DFT results

BiAg2NaBr3Cl3 (P1) / LDA / CBM effective mass 0.88 m_e
YRbK2I6 (R3) / GGA-PBEsol (remark: doubtful: two programs disagree under PBEsol) / CBM effective mass 3.34 m_e
Cd4MgSSe4 (Imm2) / GGA-PBEsol / CBM effective mass 0.09 m_e
In3Na2Cl5 (C2/m) / BLYP (remark: doubtful) / CBM effective mass 0.53 m_e
AgAlGeSe3S (P1) / HSE / CBM effective mass 0.23 m_e
Hf2TiSiC4 (P3m1) / mTASK / CBM effective mass 0.55 m_e
In2ScNaCl6 (R3) / HSE (remark: doubtful) / CBM effective mass 1.53 m_e
Zr3Pt4P4 (I-42m) / HISS / CBM effective mass 0.52 m_e
TlNa2CsCl4 (P2/m) / GGA-PBEsol / CBM effective mass 0.62 m_e
ZnAg2GeS2Se2 (Fmm2) / MVS / CBM effective mass 0.20 m_e
CsSbS2 (R3m) / LDA / CBM effective mass 0.21 m_e
Sn3ZrS4Se4 (P3m1) / rVV10 / CBM effective mass 0.59 m_e
KSnBrI2 (P21/m) / LDA / CBM effective mass 0.57 m_e
SnPbBaO4 (Cmcm) / r²SCAN / CBM effective mass 0.47 m_e
SnSi4C5 (Imm2) / HISS / CBM effective mass 0.29 m_e
HfCu2S3 (C2/m) / GGA-PBEsol / CBM effective mass 0.78 m_e
Ag2BeI4 (I-42m) / GGA-PBEsol / CBM effective mass 0.23 m_e
Au3NbS3Te (R3m) / WC / CBM effective mass 0.25 m_e
ScZn2LiO4 (I-42m) / GGA-PBEsol / CBM effective mass 0.40 m_e
Mg5STe4 (R3m) / HSE / CBM effective mass 0.25 m_e
TaS2H (R3m) / LDA / CBM effective mass 0.59 m_e
WLuN3 (Ama2) / r²SCAN / CBM effective mass 1.02 m_e
HgAcO6I (P312) / GGA-PBEsol / CBM effective mass 0.43 m_e
Ba6Te2S3Se (C2) / MS0 (remark: doubtful) / CBM effective mass 0.44 m_e